thermal ALD of NiSi on Ni/Si-terminated NiSi(111) from Ni(tmeda)Cl2, then SiH4, then H2 (doses: 10 Pa for 2 s then 100 Pa for 10 s then 100 Pa for 10 s, with 5 s purges, tmeda: tetramethylethylenediamine) was studied in a mean-field microkinetic model on r2SCAN+rVV10//rev-vdW-DF2 (worse than guessing on published processes) (remark: this model missed its lab check; growth from the precursor alone may be false; the model has no sink for the precursor's carbon, so any that stays limits growth; some by-products' volatility is assumed; the precursor may be bound too weakly, as this method favours another spin; no growth of NiSi; that may be false, as this functional puts deposition too far uphill), where its net number of Ni atoms deposited per unit area per cycle at 100 °C equals 0.00 atoms/nm² and its net number of Si atoms deposited per unit area per cycle at 100 °C equals 0.00 atoms/nm².
Within a mean-field microkinetic model on r2SCAN+rVV10//rev-vdW-DF2 (worse than guessing on published processes), thermal ALD of Ni2Si on Ni-terminated δ-Ni2Si(100) (axes b < a < c) from Ni(dmap)2, then SiH3Cl (doses: 10 Pa for 2 s then 100 Pa for 10 s, with 5 s purges, dmap: 1-dimethylamino-2-propoxide) (remark: this model missed its lab check; growth from the precursor alone may be false; the model has no sink for the precursor's carbon, so any that stays limits growth; some by-products' volatility is assumed; saturation is unsure, as dense layers rebuild the surface; self-limited growth, off the film's composition, with solid SiC favoured; not yet steady) is found to have a net number of Ni atoms deposited per unit area per cycle at 400 °C of 0.17 atoms/nm² and a net number of Si atoms deposited per unit area per cycle at 400 °C of 0.35 atoms/nm².
Within a mean-field microkinetic model on optB88-vdW//rev-vdW-DF2 (worse than guessing on published processes), thermal ALD of NiSi2 on Si-terminated NiSi2(111) from NiCp(NO), then SiCl4, then H2 (doses: 10 Pa for 2 s then 100 Pa for 10 s then 100 Pa for 10 s, with 5 s purges) (remark: this model missed its lab check; growth from the precursor alone may be false; the model has no sink for the precursor's carbon, so any that stays limits growth; some by-products' volatility is assumed; saturation is unsure, as dense layers rebuild the surface; no growth of NiSi2, with solid Si3N4 favoured; that may be false, as this functional puts deposition too far uphill) is found to have a net number of Ni atoms deposited per unit area per cycle at 100 °C of 0.00 atoms/nm² and a net number of Si atoms deposited per unit area per cycle at 100 °C of 0.00 atoms/nm².